Computed values

Within HISS, neutral v_Ti in Mg2Ti3AlS8 (R-3m) (28-atom simulation cell) is found to have a total spin moment per cell of 2 Bohr magnetons and a highest spin magnetic moment among all atomic sites of 0.873 Bohr magnetons.
Within HSE06, neutral v_As (site 1 of 4) in InGaAs2 (R3) (32-atom simulation cell) (remark: doubtful) is found to have a total spin moment per cell of 0.250 Bohr magnetons and a highest spin magnetic moment among all atomic sites of 0.020 Bohr magnetons.